Calculations on BaBeO4Si in #198 with DD-r2SCANH with spin-orbit coupling yield an excess of the least direct gap over the band gap by DD-r2SCANH of 0.00 eV.
With DD-r2SCANH, we obtain for BeH5O5Sc in #9 an excess of the least direct gap over the band gap by DD-r2SCANH of 0.00 eV.
With DD-r2SCANH with spin-orbit coupling, we obtain for Se4SiTl2Zn in #121 an excess of the least direct gap over the band gap by DD-r2SCANH of 0.05 eV.
With DD-r2SCANH with spin-orbit coupling, we obtain for beta-BBO (B2BaO4) an excess of the least direct gap over the band gap by DD-r2SCANH of 0.07 eV.
With DD-r2SCANH with spin-orbit coupling, we obtain for Na3BiO3 in I-43m an excess of the least direct gap over the band gap by DD-r2SCANH of 0.06 eV.
Calculations on CaIn2S4 in P-3m1 with DD-r2SCANH with spin-orbit coupling yield an excess of the least direct gap over the band gap by DD-r2SCANH of 0.00 eV.
Calculations on rocksalt CsF in #225 with DD-r2SCANH with spin-orbit coupling yield an excess of the least direct gap over the band gap by DD-r2SCANH of 0.19 eV.
Calculations on HgO2Sr in #166 with DD-r2SCANH with spin-orbit coupling yield an excess of the least direct gap over the band gap by DD-r2SCANH of 0.21 eV.
With DD-r2SCANH with spin-orbit coupling, we obtain for CsReO2F4 in Cm an excess of the least direct gap over the band gap by DD-r2SCANH of 0.02 eV.
Calculations on Na4Cu4Se3S in P4mm with DD-r2SCANH with spin-orbit coupling yield an excess of the least direct gap over the band gap by DD-r2SCANH of 0.00 eV.
Calculations on BiF4Na in #143 with DD-r2SCANH with spin-orbit coupling yield an excess of the least direct gap over the band gap by DD-r2SCANH of 0.42 eV.
With DD-r2SCANH with spin-orbit coupling, we obtain for LuO8Ta2Tl in #3 an excess of the least direct gap over the band gap by DD-r2SCANH of 0.13 eV.
With DD-r2SCANH with spin-orbit coupling, we obtain for Ba2O5Tl2 in #62 an excess of the least direct gap over the band gap by DD-r2SCANH of 0.00 eV.
Calculations on GaLi5O4 in #61 with DD-r2SCANH with spin-orbit coupling yield an excess of the least direct gap over the band gap by DD-r2SCANH of 0.00 eV.
Calculations on BiO6ScSr2 in #225 with DD-r2SCANH with spin-orbit coupling yield an excess of the least direct gap over the band gap by DD-r2SCANH of 0.07 eV.
Calculations on O8Ta2Zn3 in #15 with DD-r2SCANH with spin-orbit coupling yield an excess of the least direct gap over the band gap by DD-r2SCANH of 0.00 eV.
With DD-r2SCANH with spin-orbit coupling, we obtain for Br7Ir3Te in #156 an excess of the least direct gap over the band gap by DD-r2SCANH of 0.00 eV.
Calculations on Ag2VO4 in C2/m with DD-r2SCANH with spin-orbit coupling yield an excess of the least direct gap over the band gap by DD-r2SCANH of 0.15 eV.
Calculations on LaNa5O24P8 in #89 with DD-r2SCANH with spin-orbit coupling yield an excess of the least direct gap over the band gap by DD-r2SCANH of 0.00 eV.
With DD-r2SCANH with spin-orbit coupling, we obtain for AgAs4InSi2 in #82 an excess of the least direct gap over the band gap by DD-r2SCANH of 0.00 eV.
With DD-r2SCANH with spin-orbit coupling, we obtain for TlLu(CO3)2 in C2/c an excess of the least direct gap over the band gap by DD-r2SCANH of 0.23 eV.
With DD-r2SCANH with spin-orbit coupling, we obtain for LaPO4 in I41/amd an excess of the least direct gap over the band gap by DD-r2SCANH of 0.04 eV.
With DD-r2SCANH with spin-orbit coupling, we obtain for Ag2MgSe4Si in #121 an excess of the least direct gap over the band gap by DD-r2SCANH of 0.00 eV.
Calculations on Cs2CuRhBr6 in Fm-3m with DD-r2SCANH with spin-orbit coupling yield an excess of the least direct gap over the band gap by DD-r2SCANH of 0.31 eV.
With DD-r2SCANH with spin-orbit coupling, we obtain for ordered Mg0.5Cd0.5N6 in #82 an excess of the least direct gap over the band gap by DD-r2SCANH of 0.02 eV.
Calculations on BiKO7P2 in #14 with DD-r2SCANH with spin-orbit coupling yield an excess of the least direct gap over the band gap by DD-r2SCANH of 0.02 eV.
With DD-r2SCANH with spin-orbit coupling, we obtain for ClCsO6Sb4 in #191 an excess of the least direct gap over the band gap by DD-r2SCANH of 0.10 eV.
Calculations on CsI3Sn in #62 with DD-r2SCANH with spin-orbit coupling yield an excess of the least direct gap over the band gap by DD-r2SCANH of 0.00 eV.
Calculations on RbMgHfF7 in Cmcm with DD-r2SCANH with spin-orbit coupling yield an excess of the least direct gap over the band gap by DD-r2SCANH of 0.05 eV.
With DD-r2SCANH with spin-orbit coupling, we obtain for Ba2TaO3N in Cmcm an excess of the least direct gap over the band gap by DD-r2SCANH of 0.00 eV.
Calculations on LiReO4 in I-4 with DD-r2SCANH with spin-orbit coupling yield an excess of the least direct gap over the band gap by DD-r2SCANH of 0.07 eV.
With DD-r2SCANH with spin-orbit coupling, we obtain for Cs3ScCl6 in Fm-3m an excess of the least direct gap over the band gap by DD-r2SCANH of 0.03 eV.